Relaxed structures from a DFT study of one impact of a neutral 5 eV Cl atom on bare monoclinic HfO2(-111); incident along the normal, on a line that passes 0.80 Å from O 1.2 Å below the top and 1.59 Å from Hf 1.2 Å below the top

They can include metastable forms, forms that only their symmetry keeps from distorting, and reference structures, such as a clean host or a free molecule. Many lattices were held, and may come from another functional. Learned potentials proposed many of the starting structures, and made any amorphous part.

A slab after an impact (1 Cl, 48 Hf and 96 O atoms, net moment 1 μB), relaxed in r2SCAN with the first 27 atoms held:
145
Lattice="11.8704 0 0 -4.9449 11.0328 0 0 0 26" pbc="T T F"
O 7.925 3.174 2
O 2.319 6.852 2
O -3.286 10.529 2
O 10.59 0.416 2.448
O 4.985 4.093 2.448
O -0.62 7.771 2.448
O 4.385 0.5 2.553
O -1.22 4.177 2.553
O 5.045 7.855 2.553
O 8.164 0.628 2.949
Hf 9.442 2.306 2.904
O 2.559 4.306 2.949
Hf 3.837 5.984 2.904
O -3.046 7.983 2.949
Hf -1.768 9.662 2.904
O 1.771 1.988 3.136
O 8.036 5.665 3.136
O 2.431 9.343 3.136
Hf 3.791 2.556 3.16
Hf -1.815 6.234 3.16
Hf 4.451 9.911 3.16
Hf 6.25 0.095 3.445
Hf 0.579 0.316 3.425
Hf 0.645 3.773 3.445
Hf 6.844 3.994 3.425
Hf 6.911 7.45 3.445
Hf 1.239 7.671 3.425
O 5.831 2.098 3.947
O 0.224 5.775 3.948
O 6.491 9.453 3.946
O -0.575 2.204 4.155
O 5.691 5.881 4.153
O 0.085 9.559 4.152
O 8.521 3.062 4.499
O 2.915 6.738 4.498
O -2.69 10.416 4.497
O 3.73 2.906 5.127
O -1.875 6.579 5.131
O 4.391 10.259 5.127
O 6.642 0.162 5.505
O 1.036 3.84 5.506
O 7.304 7.514 5.506
O 0.237 0.27 5.742
O 6.502 3.948 5.74
O 0.897 7.625 5.739
Hf 5.48 2.026 6.06
Hf -0.124 5.703 6.066
Hf 6.144 9.378 6.059
O 4.215 0.412 6.22
O -1.39 4.091 6.223
O 4.878 7.767 6.221
Hf -0.278 2.251 6.287
Hf 5.992 5.925 6.284
Hf 0.386 9.602 6.279
Hf 8.532 3.495 6.493
Hf 2.928 7.168 6.492
Hf -2.678 10.844 6.488
O 9.657 1.673 6.592
O 4.054 5.35 6.59
O -1.55 9.026 6.587
Hf 8.392 0.095 6.765
Hf 2.783 3.779 6.767
Hf -2.816 7.446 6.771
O 1.79 1.821 7.064
O 8.056 5.498 7.073
O 2.453 9.175 7.068
O 7.234 1.926 7.286
O 1.627 5.603 7.289
O -3.975 9.272 7.285
O 4.464 2.843 7.63
O -1.137 6.519 7.644
O 5.127 10.196 7.629
O -0.237 2.675 8.327
O 6.034 6.349 8.321
O 0.43 10.025 8.315
O 8.876 3.594 8.695
O 3.259 7.263 8.685
O -2.339 10.937 8.681
O 8.054 0.02 8.899
O 2.44 3.698 8.901
O -3.159 7.367 8.909
Hf 1.454 1.734 9.172
Hf 7.719 5.418 9.201
Hf 2.11 9.095 9.186
O 0.187 0.156 9.348
O 6.447 3.839 9.35
O 0.835 7.518 9.362
Hf 7.572 2.022 9.478
Hf 1.959 5.704 9.499
Hf -3.638 9.369 9.481
O 5.628 1.427 9.749
Hf 4.51 3.279 9.665
Hf -1.099 6.938 9.69
Hf 5.177 10.628 9.665
O 0.016 5.095 9.757
O 6.289 8.775 9.752
Hf -1.253 3.493 9.91
Hf 5.016 7.164 9.883
Hf -0.583 10.848 9.877
O 9.606 1.571 10.22
O 3.988 5.249 10.22
O -1.597 8.918 10.218
O 3.205 1.684 10.421
O 3.865 9.034 10.428
O 9.459 5.36 10.476
O 0.502 2.562 10.811
O 6.747 6.262 10.82
O 1.178 9.974 10.809
O 7.59 2.466 11.473
O 1.971 6.155 11.497
O -3.613 9.817 11.471
O 4.83 3.317 11.783
O -0.785 6.995 11.833
O 5.488 10.667 11.781
O 10.294 3.422 12.029
O 4.669 7.098 11.998
O -0.925 10.785 11.979
Hf 9.274 1.537 12.541
Hf 3.622 1.742 12.479
Hf 3.641 5.212 12.549
Hf -1.932 8.88 12.532
Hf 4.262 9.107 12.481
Hf -2.032 5.45 12.563
O -3.183 7.234 12.741
Hf 0.5 2.84 12.761
O 2.484 3.505 12.814
Hf 6.694 6.635 12.779
Hf 1.12 10.353 12.767
O 3.145 10.899 12.797
O 1.715 1.16 13.006
O 7.935 4.897 13.015
O 2.357 8.587 13.01
Hf 6.658 3.221 13.069
Hf 1.064 6.965 13.12
Hf -4.555 10.519 13.081
O 0.036 4.918 13.226
O 5.463 1.352 13.406
O 6.108 8.698 13.411
O 11.138 1.369 13.535
O 5.505 5.095 13.526
O -0.062 8.853 13.487
O 8.186 2.35 13.967
O 2.578 6.037 13.988
O -3.021 9.669 13.979
Cl -1.005 6.174 14.943
